First-principles data

| formula | space group | method | result |
|---|---|---|---|
| Ni5Rh4Zn | C2/m | r2SCAN | 3d orbital population per Ni atom (occupied states) 8.7; centre of gravity of the occupied Ni 3d states with respect to the Fermi energy -2.16 eV; 4d orbital population per Rh atom (occupied states) 8.4; centre of gravity of the occupied Rh 4d states with respect to the Fermi energy -2.87 eV; 3d orbital population per Zn atom (occupied states) 10; centre of gravity of the occupied Zn 3d states with respect to the Fermi energy -7.24 eV |
| Sr4Bi6O19 | I23 | HSE06 | computed band gap E_g 1.5 eV |
| Ra2AmIrO6 | Fm-3m | r2SCAN | real part of the dielectric constant at a wavelength of 633 nm 1.6; imaginary dielectric function ε_2(633 nm) 0.07 |
| Sr2Ca5Sn3N2 | Cmmm | r2SCAN | volume per atom 26 Å³ per atom |
| AgAu4Zn15 | P4/mmm | r2SCAN | density of states at the Fermi energy including spin-orbit interaction 0.23 per eV per atom |
| Sc4AuC2S | P-6m2 | r2SCAN | volume-specific absorption cross-section σ_abs/V of a small sphere in H₂O (400–700 nm) 13 μm²/μm³; volume-specific absorption cross-section σ_abs/V of a small sphere in H₂O (700–1350 nm) 4.3 μm²/μm³ |
| C14H16O | P-1 | r2SCAN+rVV10 | d_NN(C–H) 1.08 Å; d_NN(C–O) 1.23 Å; nearest-neighbour spacing d(C–C) 1.38 Å |
| YMgZn2Ga2 | P-3m1 | r2SCAN | yttrium 4d density of states at the Fermi energy per eV per yttrium atom 0.63; zinc 3d density of states at the Fermi energy per eV per zinc atom 0.011; gallium 4s density of states at the Fermi energy per eV per gallium atom 0.013; gallium 4p density of states at the Fermi energy per eV per gallium atom 0.35 |
| Cu3B7O13Cl | F-43c | r2SCAN shifted to the HSE06 gap | refractive index in the long-wavelength limit 1.79; electronic dielectric constant 3.19; n(589 nm) 1.82; ν_d 32; photon energy at which the direct absorption coefficient reaches 1 μm⁻¹ 3.57 eV; computed absorption threshold measured from the band-gap energy 0.02 eV |
| Sr2InMoO6 | I4/mmm | r2SCAN+U | principal component of the electric field gradient at the strontium site -1.98 ×10²¹ V/m²; EFG asymmetry (Sr) 0.00; size of the Sr NMR quadrupolar coupling C_Q 14.6 MHz; highest pure quadrupole resonance frequency of strontium 2.43 MHz; principal component of the electric field gradient at the indium site 3.05 ×10²¹ V/m²; EFG asymmetry (In) 0.00 |
| FeAs4 | C2/c | r2SCAN | m_h at 3° to the (001) plane normal 0.44 mₑ; hole effective mass at 3° from the a axis 2.0 mₑ; effective hole mass parallel to b 4.8 mₑ |
| Sc3Ru3BP2 | P-62m | r2SCAN | scandium 3d density of states at the Fermi energy per eV per scandium atom 0.13; ruthenium 4d density of states at the Fermi energy per eV per ruthenium atom 0.31; boron 2p density of states at the Fermi energy per eV per boron atom 0.052; phosphorus 3p density of states at the Fermi energy per eV per phosphorus atom 0.091 |